DFT results

DFT (PBE) gives PbGeSi10 (Cm, No. 8) a mean bond length between the Pb site and its 4 nearest neighbours of 2.598 Å.